Simulation summary

Crystal; Symmetry; Case; Functional; Remark; Result; experimental value
hcp nickel; P63/mmc; (0001) surface, outermost layer Ni, subsurface Ni; DFT (r2SCAN); -; workfunction 4.94 eV; Ni (phase not stated): work function = 5.15 eV (thermionic)
BaVO2(SeO3)F; Pbca; (010) surface, outermost layer F, subsurface Ba, from the bulk band edges; hybrid DFT (HSE06); -; valence band maximum below the vacuum level 7.00 eV; -
BaAg2SiSe4; I-42m; -; r2SCAN+rVV10; -; "energy above the convex hull 0.0 meV/atom; E_coh 3.94 eV per atom; mass density 5.63 g/cm^3"; density = 5.631 g/cm³ (tetragonal, calculated from X-ray cell)
KBaYSi2O7; P21/c; N(O) center, Wyckoff position 4e (0.18, 0.7, 0.76), at the chemical potential limit most favorable to the defect; r2SCAN with HSE06 band edges; further charges may be stable; formation energy with the Fermi level at midgap 1.37 eV; -
Ba2CoB6O12; R-3; (01-12) surface, outermost layer O (out of BO), subsurface Ba, B (out of BO) and O, from the bulk band edges; r2SCAN+U; -; valence band maximum below the vacuum level 5.81 eV; -
Ba3MgPtO6; R-3c; (01-12) surface, ending in O over Ba, from the bulk band edges; DFT (r2SCAN); -; valence band maximum below the vacuum level 4.24 eV; -
SrZn2Sn2; P21/m; (001) surface, ending in Zn over 2 Sn; DFT (r2SCAN); -; workfunction 3.57 eV; -
α-SnO; P4/nmm; N on O's site; hybrid DFT (HSE06); shallow levels aren't counted; only stable defect charge -1 e; -
SrCa2Te3; Immm; Vac(Te) center, lattice site 4j, frac. coords. 0.5 0 0.17, grown under conditions where the defect forms most readily; r2SCAN+rVV10 with HSE06 band edges; further charges may be stable; formation energy with the Fermi level at midgap 0.01 eV; -
CdBeS2; I-42d; Li(Be) center; r2SCAN with HSE06 band edges; -; "unpaired electron count at charge +1 0.00; unpaired electron count at charge 0 1; unpaired electron count at charge -1 0.00"; -
tetragonal pentatantalum trisilicide; -; (001) surface, outermost layer half a layer of Si, subsurface 2 Ta; DFT (r2SCAN); -; specific surface energy 2.96 J m-2; -
PbFe2(AsO4)2(OH)2; C2/m; (20-1) surface, ending in O over O, As, H and O; r2SCAN+U; -; μ_loc (topmost Fe atoms) 3.99 μ_B; -
K-phase YSiO2N; C2/c; C(O) center, 8f site at (0.16, 0.48, 0.7); hybrid DFT (HSE06); By its imaginary polar vibration the perfect crystal would distort at 0 K, and these numbers are for the undistorted form; "charge-state transition level (2+/4+) referenced to the VBM 1.65 eV; charge-state transition level (2+/4+) under the CBM 4.12 eV; charge-state transition level (+/2+) referenced to the VBM 2.24 eV; charge-state transition level (+/2+) under the CBM 3.53 eV"; -
CaV0.5Cr1.5O4; P21/c; random alloy; r2SCAN+U; -; E_f -2.73 eV per atom; -
RuAsTe; P21/c; Sb(Te) center; r2SCAN with HSE06 band edges; -; "charge-state transition level (−/0) referenced to the VBM 0.04 eV; charge-state transition level (−/0) under the CBM 1.60 eV"; -
monoclinic aluminum niobate; -; neutral Vac(Nb) center, Nb-rich conditions; DFT (r2SCAN); -; formation energy E_f 13.10 eV; -
Bi3GaS6; Cmc21; N(S) center, 8b site (0.16, 0.24, 0.78), under growth conditions most favorable to the defect; r2SCAN+rVV10 with HSE06 band edges; -; "formation energy in the +3 charge state with the Fermi level at the valence band maximum 1.44 eV; formation energy in the +2 charge state with the Fermi level at the valence band maximum 1.62 eV; formation energy in the +1 charge state with the Fermi level at the valence band maximum 2.03 eV; formation energy in the -1 charge state with the Fermi level at the valence band maximum 3.79 eV"; -
C40 niobium digermanide; -; (10-10) surface, outermost layer Nb, subsurface 2 Ge and, on the other side, outermost layer 2 Ge, subsurface Ge; DFT (r2SCAN); -; "avg. surface energy γs 1.69 J m-2; average isotropic surface stress (positive = tensile) 1.4 N/m"; -
Bi6ZnO8(SO4)2; C2; (20-1) surface, outermost layer Bi, subsurface O, from the bulk band edges; hybrid DFT (HSE06); -; CBM depth below vacuum 1.83 eV; -
Sr2ZnO3; Pnma; N(O) center, Wyckoff position 4c at (0.02, 0.25, 0.4); r2SCAN with HSE06 band edges; -; emission FWHM at 300 K for hole capture in charge state -1 0.52 eV; -
Ba5LaO6; C2/m; (001) surface, ending in half a plane of Ba over 3 O; DFT (r2SCAN); -; specific surface energy 0.53 J m-2; -
t-zirconium dioxide; -; Ru(Zr) center; DD-RSH-CAM; further charges may be stable; "charge-state transition level (2−/−) referenced to the VBM 4.64 eV; charge-state transition level (2−/−) under the CBM 2.02 eV; charge-state transition level (4−/2−) referenced to the VBM 4.91 eV; charge-state transition level (4−/2−) under the CBM 1.75 eV"; -
Mo2AlC; R3m; (10-11) surface, outermost layer Mo, subsurface Al; DFT (r2SCAN); -; workfunction 4.04 eV; -
La2Pt3Al4Si2; Cmmm; (130) surface, outermost layer La, subsurface Al; DFT (r2SCAN); -; specific surface energy 1.30 J m-2; -